r²SCAN run on AgAlSiTe4 [I-4] finished: density = 5.13 g/cm^3, formation energy with respect to competing phases = 2 meV/atom, E_coh = 3.18 eV/atom
r2SCAN+rVV10 run on YHfNi [Cmcm] finished: density = 8.32 g/cm^3, formation energy with respect to competing phases = 113 meV/atom, E_coh = 5.53 eV/atom, total DOS at the Fermi energy = 0.66 per eV per atom
r²SCAN run on NiPtGe2 [P21/m] finished: density = 11.11 g/cm^3, formation energy with respect to competing phases = -11 meV/atom, E_coh = 4.90 eV/atom, total DOS at the Fermi energy = 0.38 per eV per atom
r²SCAN run on wurtzite zinc selenide finished: density = 5.27 g/cm^3, formation energy with respect to competing phases = -523 meV/atom, E_coh = 2.85 eV/atom [lab value: density 5.266 g/cm³ (wurtzite); ZnSe (F-43m): cohesive energy 124.5 kcal/mol]
r²SCAN run on LaN2 [C2/c] finished: density = 6.31 g/cm^3, formation energy with respect to competing phases = -21 meV/atom, E_coh = 5.55 eV/atom, total DOS at the Fermi energy = 0.50 per eV per atom
r²SCAN run on MgGaAlTe4 [I-4] finished: density = 4.57 g/cm^3, formation energy with respect to competing phases = 1 meV/atom, E_coh = 3.12 eV/atom
r²SCAN run on Ti6In2O [C2/m] finished: density = 6.03 g/cm^3, formation energy with respect to competing phases = -27 meV/atom, E_coh = 4.81 eV/atom, total DOS at the Fermi energy = 0.47 per eV per atom
r²SCAN run on KSbP2S6 [P21] finished: density = 2.69 g/cm^3, formation energy with respect to competing phases = -25 meV/atom, E_coh = 3.37 eV/atom
r2SCAN+rVV10 run on tantalum diselenide (TaSe2) [P-6m2] finished: density = 8.42 g/cm^3, formation energy with respect to competing phases = -68 meV/atom, total DOS at the Fermi energy = 0.45 per eV per atom [lab value: density 8.665 g/cm³ (4Ha)]
r²SCAN run on Sr2AlSi3 [Imm2] finished: density = 3.38 g/cm^3, formation energy with respect to competing phases = 30 meV/atom, E_coh = 3.95 eV/atom, total DOS at the Fermi energy = 0.36 per eV per atom
r2SCAN+U run on NiAsO3 [P1] finished: density = 5.02 g/cm^3, formation energy with respect to competing phases = 55 meV/atom
r²SCAN run on ZrTi2Ge [Cmcm] finished: density = 5.97 g/cm^3, formation energy with respect to competing phases = 4 meV/atom, E_coh = 5.35 eV/atom, total DOS at the Fermi energy = 0.69 per eV per atom
r²SCAN run on LaRhCd3 [Pnma] finished: density = 8.24 g/cm^3, formation energy with respect to competing phases = 69 meV/atom, E_coh = 2.92 eV/atom, total DOS at the Fermi energy = 0.53 per eV per atom
r²SCAN run on Sr2IrO3 [Immm] finished: density = 7.59 g/cm^3, formation energy with respect to competing phases = 97 meV/atom, E_coh = 5.40 eV/atom, total DOS at the Fermi energy = 0.25 per eV per atom
r²SCAN run on Sc3MoN4 [P2/c] finished: density = 5.46 g/cm^3, formation energy with respect to competing phases = -7 meV/atom, E_coh = 6.39 eV/atom
r²SCAN run on Ca2ZrF8 [I-42m] finished: density = 3.54 g/cm^3, formation energy with respect to competing phases = 35 meV/atom, E_coh = 5.68 eV/atom